Simulation summary

DFT-HSE06 gives neutral antisite Mg on the Ag sublattice (MgAg) (site 3 of 3) in Ag3 Mg1 in C2/m, No. 12 (in the silver-rich limit, using a cell of 32 atoms) (remark: doubtful: it includes the strain energy of another functional's geometry) an E_f of 0.57 eV. TM predicts that a neutral Pd-on-La antisite in La2RuPd in Fm-3m (32-atom cell, from the pure elements) (remark: doubtful: it includes the strain energy of another functional's geometry) has an E_f of 1.91 eV. MACE-MPA-0 (machine-learned potential) gives a neutral Sr vacancy (VSr) in Mg1 S3 Sr2 in P-3m1, No. 164 (24-atom supercell, elemental reference states) an E_f of 5.72 eV. DFT-PBEsol predicts that a neutral Si vacancy (VSi) (8-fold site) in Ca1 Si3 Zn4 in P4/mmm, No. 123 (32-atom supercell, elemental reference states) has an E_f of 0.13 eV. DFT (LDA) predicts that neutral antisite Se on the W sublattice (SeW) in S1 Se1 W1 in Pnnm, No. 58 (24-atom supercell, elemental reference states) (remark: doubtful: it includes the strain energy of another functional's geometry) has an E_f of 5.58 eV. DFT-HSE06 predicts that a neutral S vacancy (site 1 of 3) in Gd3CuSnS7 in P63 (24-atom cell, from the pure elements) (remark: doubtful: it includes the strain energy of another functional's geometry) has an E_f of 1.38 eV. DFT-PBEsol predicts that a neutral P vacancy (site 1 of 5) in InGa6P5As2 in R3m (42-atom cell, from the pure elements) has an E_f of 3.41 eV. PET-OMat-S+D3(BJ) (machine-learned potential) gives a neutral Au vacancy (VAu) in Au1 La1 S1 Sr1 Te2 in Cmcm, No. 63 (36-atom supercell, elemental reference states) an E_f of 0.25 eV. DFT-r2SCAN predicts that a neutral Nb vacancy (VNb) in Mo1 N2 Nb1 in P-6m2, No. 187 (36-atom supercell, elemental reference states) has an E_f of 1.05 eV. DFT-HSE06 predicts that neutral antisite Ti on the Hf sublattice (TiHf) in Hf1 N3 Ti2 in P4/nmm, No. 129 (48-atom supercell, elemental reference states) (remark: doubtful: it includes the strain energy of another functional's geometry) has an E_f of -0.17 eV. DFT-r2SCAN gives a neutral Se vacancy (VSe) (site 2 of 6) in Cd5 Mg3 Se8 in Pm, No. 6 (32-atom supercell, elemental reference states) an E_f of 3.15 eV. DFT-r2SCAN predicts that neutral interstitial H (H_i) in Al1 In3 Sb4 in P-1, No. 2 (32-atom supercell, elemental reference states) has an E_f of 0.77 eV. DFT-PBEsol gives a neutral La vacancy (VLa) in La1 Pt3 Sn1 in P4mm, No. 99 (30-atom supercell, elemental reference states) an E_f of 4.74 eV. DFT-r2SCAN predicts that neutral antisite Ga on the Ti sublattice (GaTi) (14-fold site) in C2 Ga1 Ti4 in Cmcm, No. 63 (42-atom supercell, elemental reference states) has an E_f of 1.89 eV. DFT (LDA) gives neutral interstitial O (O_i) in In1 Mg5 Zn2 in Fmmm, No. 69 (32-atom supercell, elemental reference states) (remark: doubtful: it includes the strain energy of another functional's geometry) an E_f of -4.33 eV. r2SCAN+D3(BJ)-ATM predicts that a neutral Mg interstitial in BaMgGe in P213 (24-atom cell, from the pure elements) (remark: doubtful: it includes the strain energy of another functional's geometry) has an E_f of 2.28 eV. SCAN+rVV10 predicts that a neutral Zn self-interstitial (Zn_i) in Mg1 S5 Se1 Zn5 in R3m, No. 160 (36-atom supercell, elemental reference states) (remark: doubtful: it includes the strain energy of another functional's geometry) has an E_f of 2.62 eV. DFT-r2SCAN predicts that a neutral Ga vacancy (VGa) (next to 4 Sb) in As3 Ga3 In2 Sb2 in I-4m2, No. 119 (30-atom supercell, elemental reference states) has an E_f of 2.68 eV. mBEEF gives a neutral Bi vacancy in Ca2BiO4 in Fd-3m (56-atom cell, from the pure elements) (remark: doubtful: it includes the strain energy of another functional's geometry) an E_f of 6.23 eV. DFT-PBEsol gives a neutral Fr interstitial in Fr2NbF6 in P-3m1 (27-atom cell, from the pure elements) an E_f of 2.53 eV. r2SCAN+SOC predicts that neutral antisite Ir on the Al sublattice (IrAl) (site 2 of 2) in Al4 Ga1 Ir5 in P4/mmm, No. 123 (40-atom supercell, elemental reference states) has an E_f of 3.78 eV. optB88-vdW gives a neutral Zn-on-Na antisite in NaZnP in P63/mmc (24-atom cell, from the pure elements) (remark: doubtful: it includes the strain energy of another functional's geometry) an E_f of 2.41 eV. DFT-HSE06 predicts that a neutral Ca vacancy (VCa) in Ca1 Ga2 Pd1 Pt1 in I-4m2, No. 119 (25-atom supercell, elemental reference states) (remark: doubtful: it includes the strain energy of another functional's geometry) has an E_f of 2.90 eV. DFT-PBEsol predicts that a neutral K vacancy (VK) in Cu1 K2 N6 O12 Pb1 in Fmmm, No. 69 (44-atom supercell, elemental reference states) has an E_f of 3.07 eV. vdW-DF-cx gives a neutral Ta vacancy (VTa) in Se2 Sn1 Ta1 in P63/mmc, No. 194 (32-atom supercell, elemental reference states) (remark: doubtful: it includes the strain energy of another functional's geometry) an E_f of 3.49 eV. PET-OMat-S (machine-learned potential) predicts that a neutral Co vacancy (next to 6 Co) in TiNb3Co7Cu in Cm (36-atom cell, from the pure elements) has an E_f of 2.09 eV. TPSS gives a neutral Mg vacancy in Ra2MgSb2 in Ibam (30-atom cell, from the pure elements) (remark: doubtful: it includes the strain energy of another functional's geometry) an E_f of 2.01 eV. DFT-r2SCAN predicts that a neutral Ga self-interstitial (Ga_i) in Ba1 Ga1 Zn1 in P-6m2, No. 187 (24-atom supercell, elemental reference states) has an E_f of 0.52 eV. rSCAN predicts that a neutral Si vacancy (site 3 of 7) in Sn5Si7 in Pmm2 (24-atom cell, Sn-rich) (remark: doubtful: it includes the strain energy of another functional's geometry) has an E_f of 2.65 eV. DFT-r2SCAN gives a neutral H interstitial in SrRh4Ga6 in P-6m2 (33-atom cell, from the pure elements) an E_f of -0.06 eV. SevenNet-0 (machine-learned potential) predicts that a neutral C vacancy in Zr3C2Si in P63/mmc (36-atom cell, from the pure elements) has an E_f of 1.58 eV. r2SCAN+D4 predicts that a neutral Al vacancy (VAl) (site 2 of 2) in Ag1 Al2 Li1 Se4 in I-4, No. 82 (32-atom supercell, elemental reference states) has an E_f of 5.53 eV.